Within DFT-HSE06, interstitial H near the interface of GeO2 on Ge(001) (2.5 Å into the Ge from interface 2, bonded to 1 O at charge +1, bonded to 1 Ge at charge -1) (remark: one site in one model; shallow levels aren't counted; includes a wider rearrangement of the stack; its depth differs with its charge) is found to have an energetically favored charge state with EF at the VBM of germanium of 1 e and a q(EF = EC), Ge of -1 e.